Within r²SCAN+rVV10, MgS (100) with a Hf2N2S (01-11) overlayer is found to have a work of separation of 1.31 J/m², a shortest distance across of 2.08 Å and an interface dipole of 0.955 eV.
MgF2 (100) with a HfS2 (0001) overlayer was studied in r²SCAN+rVV10, where its work of separation equals 0.202 J/m², its shortest distance across equals 3.04 Å and its interface dipole equals -0.266 eV.
Within r²SCAN+rVV10, NbPd3 (001) with an In (101) overlayer is found to have a work of separation of 2.84 J/m², a shortest distance across of 2.71 Å and a contact potential of -0.719 eV.
Within r²SCAN+rVV10, rhombohedral MoS2 (0001) with a CdTe (111)B overlayer is found to have a work of separation of 0.333 J/m², a shortest distance across of 2.99 Å and an interface dipole of 0.219 eV.
Within r²SCAN+rVV10, AlInN2 (100) [wurtzite (11-20)] with a Ti3InN (111) overlayer (remark: this method failed a lab check: work of separation) is found to have a work of separation of 3.10 J/m².
the MgO (001) (rock salt type)/Ni (111) interface was studied in r²SCAN+rVV10 (remark: this method failed a lab check: a work of adhesion's change between two substrates), where its work of separation equals 1.08 J/m², its work of adhesion (at most twice the metal's surface energy) equals 1.08 J/m² and its contact angle equals 124 degrees. Experimentally, Ni on MgO has a work of adhesion of 0.788 J/m² (liquid metal, sessile drop).
Within r²SCAN+rVV10, CsS (011) with an Au (110) overlayer, lattice match 4 (remark: this method failed a lab check: work of separation) is found to have a work of separation of 0.571 J/m².
Within r²SCAN+rVV10, LiTa3O8 (110) with a Nb3Pt (110) overlayer (remark: this method failed a lab check: work of separation) is found to have a work of separation of 2.58 J/m².
Within r²SCAN+rVV10, P6/mmm ZrB2(11-20) on Pm-3n Nb3Pt(100) is found to have a work of separation of 4.37 J/m², a shortest distance across of 2.21 Å and a contact potential of -0.364 eV.
P-6m2 WC(10-10) on I23 Bi12GeO20(110) was studied in r²SCAN+rVV10 (remark: this method failed a lab check: work of separation), where its work of separation equals 0.394 J/m².
P-6m2 WN(0001) on Pm-3m Ni3Si(111) was studied in r²SCAN+rVV10, where its work of separation equals 5.65 J/m², its shortest distance across equals 2.41 Å and its contact potential equals 0.153 eV.
Within r²SCAN+rVV10, AlInAs2 (100) [zincblende (110)] with a LiTa3O8 (110) overlayer is found to have a work of separation of 0.770 J/m², a shortest distance across of 1.81 Å and an interface dipole of 0.567 eV.
Cu2CdSiTe4 (001) with a BaSnO3 (100) overlayer was studied in r²SCAN+rVV10, where its work of separation equals 0.967 J/m², its shortest distance across equals 1.87 Å and its interface dipole equals 0.711 eV.
Within r²SCAN+rVV10, LuTaO4 (11-1) with a NbAs2 (20-1) overlayer (remark: this method failed a lab check: work of separation) is found to have a work of separation of 0.896 J/m².
Within r²SCAN+rVV10, LaN (100) with a ZnGa2Se4 (100) overlayer is found to have a work of separation of 0.459 J/m², a shortest distance across of 3.19 Å and an interface dipole of 2.30 eV.
P6/mmm SrPd5(10-10) on Pm-3n Nb3Au(110) was studied in r²SCAN+rVV10, where its work of separation equals 4.87 J/m², its shortest distance across equals 2.49 Å and its contact potential equals 1.16 eV.
Within r²SCAN+rVV10, I41/a BaWO4(101) on P2/c InNbO4(010) is found to have a work of separation of 0.707 J/m², a shortest distance across of 2.22 Å and an interface dipole of -1.98 eV.
PrAlO3 (10-14) with a PbSe (110) overlayer was studied in r²SCAN+rVV10, where its work of separation equals 0.647 J/m², its shortest distance across equals 2.46 Å and its interface dipole equals -0.475 eV.
Within r²SCAN+rVV10, Ge2Sb2Te5 (0001) with an InAs (111)A overlayer is found to have a work of separation of 0.400 J/m², a shortest distance across of 3.17 Å and an interface dipole of 0.0567 eV.
Within r²SCAN+rVV10, CuInS2 (110) with a CaMg2Sb2 (0001) overlayer is found to have a work of separation of 0.903 J/m², a shortest distance across of 2.39 Å and an interface dipole of -1.31 eV.
Within r²SCAN+rVV10, P-3m1 TiSe2(0001) on Fm-3m HfB12(111) is found to have a work of separation of 0.885 J/m², a shortest distance across of 2.04 Å and a contact potential of 0.0786 eV.
ZnTe (100) with a tetragonal YSi2 (001) overlayer was studied in r²SCAN+rVV10 (remark: this method failed a lab check: work of separation), where its work of separation equals 0.647 J/m².
KErTe2 (11-20) with an In (110) overlayer, lattice match 4 was studied in r²SCAN+rVV10 (remark: this method failed a lab check: work of separation), where its work of separation equals 0.547 J/m².
tetragonal MoO2 (101) with a TiGa3 (101) overlayer, lattice match 2 was studied in r²SCAN+rVV10, where its work of separation equals 2.77 J/m² and its shortest distance across equals 1.92 Å.